Simulation summary

Formula  Space group  Functional  Remark  E_mix (ref. ScRhPtZn and ScIrPtZn, both F-43m) [meV per atom]
Sc2IrRhPt2Zn2  P-4m2  OFR2  doubtful: it includes the strain energy of another functional's geometry  -0.548